Simulation summary

SiAs2Se4 (Cm), (112) surface; r²SCAN+rVV10 (remark: may be polar); surface energy: 0.28 J/m²
Cd5TeS4 (I-4m2), (001) surface; r²SCAN+rVV10; surface energy: 0.58 J/m²